| Formula | Symmetry | Method | Result |
|---|---|---|---|
| Al₄Pt₃La₂Si₂ | Cmmm, orthorhombic | r2SCAN meta-GGA | formation energy -1.08 eV per atom |
| VUCl₆ | C2/m, monoclinic | r²SCAN+U+rVV10 | field gradient Vzz (V) -0.44 ×10²¹ V/m²; field gradient's asymmetry (V) 0.56; quadrupole coupling size (V) 0.549 MHz; highest NQR line (V) 0.114 MHz |
| IrCu₂K₂O₆ | R3̄m, rhombohedral | r²SCAN+U | volume 14.2 Å³ per atom |
| Y₅SeS₅ | C2/m, monoclinic | r2SCAN meta-GGA | resistivity times mean free path along worst axis 30.4 ×10⁻¹⁶ Ω m² |
| Pt₆Sr₂SiP | R3̄m, rhombohedral | r2SCAN meta-GGA | volume 19.8 Å³ per atom |
| Sn₅La₄Si₂ | P2/m, monoclinic | r2SCAN meta-GGA | mean Bader basin volume (La) 24.5 Å³; mean Bader basin volume (Sn) 32.3 Å³; mean Bader basin volume (Si) 24.8 Å³ |
| MnOCl | P2₁/m, monoclinic | r²SCAN+U+rVV10 | magnetic moment 0.00 μB per atom |
| La5Si3N9 | Cmce | r²SCAN with spin–orbit coupling | r2SCAN gap with the coupling 2.29 eV |